First-principles data

Task: estimate the DFT-r2SCAN result for Bi1 N1 O5 Sr1 [Cm, No. 8].
Answer: strongest infrared line 312 cm-1, strongest infrared line's intensity 1274 km/mol, total infrared intensity 5023 km/mol and highest polar longitudinal frequency 1490 cm-1

Q: What does r²SCAN + spin-orbit coupling give for valence-band holes in P1 Zn1 [Pbca, No. 61] (remark: The undoped crystal's own electrons and holes change the coefficient by 10 μV/K or more up to 10¹⁸ per cm³ at 900 K, and the second set's often at heavier doping and lower temperature too. Those values hang on the gap, and on giving electrons and holes the same relaxation time. r2SCAN usually makes a gap too narrow. HSE06 gives these bands a gap of 1.41 eV)?
A: The Seebeck coefficient at 900 K (doping 1e+18 per cm³) is 552 μV/K, the Seebeck coefficient at 900 K (doping 1e+19 per cm³) is 402 μV/K, the Seebeck coefficient at 900 K (doping 1e+20 per cm³) is 212 μV/K and the Seebeck coefficient at 900 K (doping 1e+21 per cm³) is 78 μV/K.

Q: What does HSE06 + spin-orbit coupling give for valence-band holes in orthorhombic LaRhO₃?
A: The Seebeck coefficient at 600 K (doping 1e+18 per cm³) is 713 μV/K, the Seebeck coefficient at 600 K (doping 1e+19 per cm³) is 515 μV/K, the Seebeck coefficient at 600 K (doping 1e+20 per cm³) is 321 μV/K and the Seebeck coefficient at 600 K (doping 1e+21 per cm³) is 155 μV/K.

Task: estimate the DFT-r2SCAN result for F1 O3 Ra2 Sc1 [I4mm, No. 107] (remark: without LO-TO splitting).
Answer: highest zone-center phonon frequency 494 cm-1